DFT results

RhNi2Al3 [P4/mmm], (110) surface plane, film thickness 12.3 Å by TM => density of states within about 0.2 eV of the Fermi level 0.481 states/eV per atom
MnCo2Se6 [C2/m], sheet, 1 layer by rVV10 => density of states within about 0.2 eV of the Fermi level 0.506 states/eV per atom, spin polarisation near the Fermi level 9.87 %, largest spin moment on one atom 2.751 μB
NiAgIn2 [Imm2], (100) surface plane, film thickness 8.8 Å by PBEsol => density of states within about 0.2 eV of the Fermi level 0.458 states/eV per atom
Y3RuAu2 [P4/mmm] by vdW-DF2 => density of states within about 0.2 eV of the Fermi level 0.640 states/eV per atom
TaPt2Ni [Pmmn], (100) surface plane, film thickness 11.0 Å by r2SCAN => density of states within about 0.2 eV of the Fermi level 0.474 states/eV per atom
ScZnSn [Pnma], (010) surface, 8.6 Å film by PBEsol => density of states within about 0.2 eV of the Fermi level 0.662 states/eV per atom
SrScP [P4/nmm], (100) surface, 10.4 Å film by r2SCAN+SOC => density of states within about 0.2 eV of the Fermi level 0.764 states/eV per atom
Ni3In2 [P63/mmc], (10-11) surface plane, film thickness 8.5 Å by vdW-DF3-opt1 => density of states within about 0.2 eV of the Fermi level 0.590 states/eV per atom
Sc3Hf2NbN6 [C2/m], (010) surface plane, film thickness 14.1 Å by r2SCAN => density of states within about 0.2 eV of the Fermi level 0.425 states/eV per atom
Ti4MoCo3 [P4/mmm], (110) surface, 4.3 Å film by r2SCAN+rVV10 (remark: doubtful) => density of states within about 0.2 eV of the Fermi level 0.943 states/eV per atom
Ti2Co2NiSi4 [P-3m1] by HSE06 => density of states within about 0.2 eV of the Fermi level 0.344 states/eV per atom
Hf5Se4 [I4/m] by PBEsol => density of states within about 0.2 eV of the Fermi level 0.456 states/eV per atom, shear modulus (Hill average) 52.40 GPa, Young's modulus (Hill average) 133.1 GPa, elastic constant C11 140.9 GPa, elastic constant C12 61.23 GPa, elastic constant C13 75.66 GPa
Zr4Sn2CN [P-3m1], (11-20) surface plane, film thickness 8.3 Å by TASK => density of states within about 0.2 eV of the Fermi level 0.376 states/eV per atom
B2 FeSi by HSE06 => density of states within about 0.2 eV of the Fermi level 0.071 states/eV per atom
TaNb2Mo3 [P4/mmm], (110) surface, 9.0 Å film by LDA => density of states within about 0.2 eV of the Fermi level 0.916 states/eV per atom
Sr3Au2Sn [P4/mmm], (110) surface plane, film thickness 10.7 Å by HSE06 => density of states within about 0.2 eV of the Fermi level 0.456 states/eV per atom